rhombohedral Br6Cu2Mo (#148), +1.2% biaxial strain in the (0001) plane by HSE06+D3(BJ) (remark: doubtful) → calculated band-gap energy 0.4 eV
monoclinic HfSeTe (#12) by HSEsol → calculated band-gap energy 0.3 eV
monoclinic Nb2O7Pb2 (#12), on the lattice of Sn2Nb2O7 by DFT (PBEsol) → calculated band-gap energy 2.2 eV
monoclinic GaIn3P2Sb2 (#5), +1% biaxial strain in the (100) plane by HSE06 hybrid DFT → calculated band-gap energy 0.7 eV